Compound	Case	Functional	Remark	Reaction energy (from the free gas and the empty glass, negative if favourable) [eV]
Si₄O₅N₂ glass	reaction Si-N + H2 → Si-H + H-N of one molecule with one Si-N bond, one 1.8 Å bond picked for low TS energy and forming Si–N–Si angles of 88° and 129°, with 3 N and 1 O on the attacked Si and 3 Si on the leaving N	r²SCAN+rVV10	this method missed its lab check on reaction energies; a learned potential made the glass	-0.07